Computed values

Within PBEsol, the (110) Ir1 Ru1 Sc2 surface (No. 225) (6.7 Å film) is found to have a density of electronic states g(E) within roughly 0.2 eV on either side of the Fermi level of 1.000 states/eV per atom.